First-principles data

compound & theory & remark & result \\
\hline
orthorhombic CaTiO₃(100) grown on cubic PbS(110) & r2SCAN+rVV10 & - & work of separation 0.52 J m-2; minimum atom–atom distance between film and substrate 2.57 Å; interfacial dipole -0.05 eV \\
monoclinic As₂Se₃(010) grown on tetragonal ThOTe(001) & r2SCAN+rVV10 & - & work of separation 0.31 J m-2; minimum atom–atom distance between film and substrate 3.59 Å; interfacial dipole -0.01 eV \\
cubic TbHg(110) grown on tetragonal YPO₄(110) & r2SCAN+rVV10 & this method failed a lab check: work of separation & work of separation 1.09 J m-2 \\
hexagonal Hf(101̄0) grown on orthorhombic ScSi(001) & r2SCAN+rVV10 & - & work of separation 2.84 J m-2; minimum atom–atom distance between film and substrate 2.60 Å; work function of Hf minus that of ScSi 0.26 eV \\
cubic Y₂O₃(110) grown on cubic In₂O₃(110) & r2SCAN+rVV10 & - & work of separation 3.05 J m-2; minimum atom–atom distance between film and substrate 2.18 Å; interfacial dipole -1.65 eV \\
C15 ScNi₂(100) grown on tetragonal BaS₃(001) & r2SCAN+rVV10 & this method failed a lab check: work of separation & work of separation 3.49 J m-2 \\
R-3m As(0001) on P-4m2 HgCdTe2(001) [zincblende (100)] & r2SCAN+rVV10 & this method failed a lab check: work of separation & work of separation 0.28 J m-2 \\
Pm-3m HoTl(110) on P-62m Pd2Si(11-21) & r2SCAN+rVV10 & - & work of separation 2.46 J m-2; minimum atom–atom distance between film and substrate 2.69 Å; work function of HoTl minus that of Pd₂Si -1.30 eV \\
tetragonal ZnSnP₂(110) grown on cubic AlAs(110) & r2SCAN+rVV10 & - & work of separation 1.95 J m-2; d_min across the interface 2.35 Å; interfacial dipole 0.09 eV \\
TiAl(101) on RuSi(110) (caesium chloride structure) & r2SCAN+rVV10 & this method failed its lab check & work of separation 3.64 J m-2; work of adhesion (capped at twice the metal surface energy) 3.64 J m-2; Young–Dupré contact angle 39 deg \\
tetragonal LaOF(101) grown on InSe(0001) (P6̄m2) & r2SCAN+rVV10 & - & work of separation 0.38 J m-2; minimum atom–atom distance between film and substrate 3.38 Å; interfacial dipole 0.16 eV \\
P213 PdGa(110) on R-3c Ni3C(01-12) & r2SCAN+rVV10 & - & work of separation 3.68 J m-2; minimum atom–atom distance between film and substrate 2.26 Å; work function of PdGa minus that of Ni₃C -0.16 eV \\